At the r2SCAN shifted to the HSE06 gap level, CsCoHfS3 (P21/m) shows a theoretical blueshift of the absorption onset from the bandgap of 0.12 eV, an absorption threshold for vertical transitions at α = 10 μm⁻¹ of 1.94 eV, a direct absorption coefficient at 589 nm of 6.6 per μm and an ideal solar cell efficiency η (thickness L = 0.5 μm, direct absorption) of 29.1 %.
At the r2SCAN+rVV10 shifted to the HSE06 gap level, Ba1 Pd1 Te1 (P-6m2) shows a theoretical blueshift of the absorption onset from the bandgap of 0.20 eV, an absorption threshold for vertical transitions at α = 10 μm⁻¹ of 2.10 eV, a direct absorption coefficient at 589 nm of 10 per μm and an ideal solar cell efficiency η (thickness L = 0.5 μm, direct absorption) of 15.7 %.